Simulation summary

Task: estimate the HSE06 hybrid DFT result for nickel stannate (NiSnO₃) [R3̄].
Answer: magnetic moment 0.0 μB/atom

Q: What does r2SCAN+D4 give for NdTe3 [P21/m]?
A: The mass per unit volume is 6.27 g/cm^3, the formation energy ΔEcp relative to the most competing phases is 178 meV atom⁻¹ and the DOS at EF is 0.59 per eV per atom.